Simulation summary

| compound | space group | system | functional | magnetic moment [μ_B/atom] |
|---|---|---|---|---|
| Ba2UMnS6 | Fm-3m | - | r2SCANh | 0.50 |
| trigonal CoAu2Ga2 intermetallic | P3m1 | - | vdW-DF-cx | 0.17 |
| Fe2CoNi2 | R-3m | (10-11) surface, 8.6 Å film | BEEF-vdW | 1.67 |
| cubic manganese rhodium cobalt silicide (MnRhCoSi) | F-43m | (110) face, slab thickness = 8.1 Å | r2SCAN meta-GGA | 1.28 |
| TaMnNi5Rh | Pmmm | - | BEEF-vdW | 0.56 |
| InCrO2 | R-3m | (11-20) surface, 7.5 Å film | r2SCAN meta-GGA | 0.75 |
| IrCo7Ni2 | C2/m | (100) surface, 12.5 Å film | DFT-LDA | 1.27 |
| Fe3Al (triiron aluminide) | - | thin (10-10)-oriented layer, ~9 Å slab cut parallel to {10-10} of the hexagonal parent structure, with Ru occupying the outermost Fe sites | DFT-LDA | 1.19 |
| orthorhombic CrMoRu6Al4 intermetallic | Amm2 | - | rev-vdW-DF2 | 0.12 |
| orthorhombic Mn6FeCo5 intermetallic | Immm | (001) face, slab thickness = 11.9 Å | vdW-DF-C09 | 1.85 |
| rhombohedral vanadium indium oxide (V3InO6) | R3 | - | DFT (PBEsol) | 0.60 |
| monoclinic uranium chromium oxide (UCrO4) | P21/c | (001) face, slab thickness = 10.7 Å | HSE06 hybrid DFT | 0.67 |